Calculated properties

| compound | space group | case | functional | magnetic moment per atom [μB/atom] |
|---|---|---|---|---|
| monoclinic PtNi6Zn2 (100) | C2/m | 7.6 Å slab | PBEsol | 0.31 |